Computed values

FeTiSb4 (space group I422) by PBE → magnetic moment 0.4 Bohr magnetons per atom
(0 0 1) orthorhombic cobalt ditelluride surface (space group Pnnm), 3.9 Å thin film by PBE (remark: doubtful) → magnetic moment 0.0 Bohr magnetons per atom
(10-10) FeNi surface (space group R-3m), 3.6 Å thin film by LDA → magnetic moment 1.8 Bohr magnetons per atom
Ca2FeO3Cl (space group P4/nmm), sheet, 1 layer by r2SCAN+rVV10 → magnetic moment 0.7 Bohr magnetons per atom
yttrium orthochromite (space group Pnma) by RPBE (remark: not the ground state) → magnetic moment 0.6 Bohr magnetons per atom
CrVO2Cl2 (space group Pmm2), 2D sheet, 3 ML by LDA+U → magnetic moment 0.8 Bohr magnetons per atom
B2 NiMn (space group Pm-3m) by WC → magnetic moment 2.1 Bohr magnetons per atom
alpha-Sr2CrO4 (space group I4/mmm), (001) surface, 12.7 Å film by PBEsol → magnetic moment 0.3 Bohr magnetons per atom